DFT results

ordered MoSSe0.5Te0.5 [P3m1, trigonal] by optB88-vdW → volume 21 Å³ per atom
AuLa2PtZn4 [Amm2, orthorhombic] by optB88-vdW → volume 20 Å³ per atom
C3Ge4Si3Sn2 [P1, triclinic] by hybrid DFT (HSE06) → volume 18 Å³ per atom
AsB4P2Sb [R3m, rhombohedral], 6 GPa by DFT (r2SCAN) → volume 13 Å³ per atom
WAlS3O [P-1] by DFT (r2SCAN) → volume 18 Å³ per atom
C6N6Na2RuZn [Fm-3m, cubic] by MACE-MPA-0 (machine-learned potential) → volume 19 Å³ per atom
GaHfInMgO6 [R3, rhombohedral] by MACE-MPA-0 (machine-learned potential) → volume 12 Å³ per atom
V2Pt3Ir3 [P-6m2] by r²SCAN+SOC → volume 14 Å³ per atom